Calculated properties

Within r2SCAN+U, Mn4NCl5 (space group C2/c) is found to have a density of 3.47 g/cm³ and an energy above competing phases of 124 meV/atom. NaMn2GaO4 (space group Pc) was studied in r2SCAN meta-GGA, where its magnetic moment equals 0.00 μB/atom. HfOs (space group Pm-3m) was studied in r2SCAN meta-GGA, where its shear modulus equals 131 GPa and its Young's modulus equals 331 GPa. Within r2SCAN meta-GGA, BaFe2As2 (Ba122) (space group I4/mmm) is found to have a largest atomic moment of 2.91 μB, a magnetisation of 0.00 T, a size of the spin polarisation at Fermi level of 0.0 % and a lead of parallel spins over the best other order of -279 meV per magnetic atom. Experiment gives it an ordered moment of 0.87 μB (for Fe).